First-principles data

[HSE] triclinic C18H30CdN4O6S2 (1 1 0) surface [P-1], outermost layer H (out of C3H), subsurface H, H (out of CNH), C (out of CH), H, half a plane of H, H (out of CH), CN (out of CNH), CH, 2 H, OH3, 3 C (out of C3H) and C, from the bulk band edges: electron affinity = 1.9 eV
[r²SCAN] tetragonal zirconium silicate (1 1 0) surface [I41/amd], outermost layer 2 O, subsurface ZrSi, from the bulk band edges: electron affinity = 3.2 eV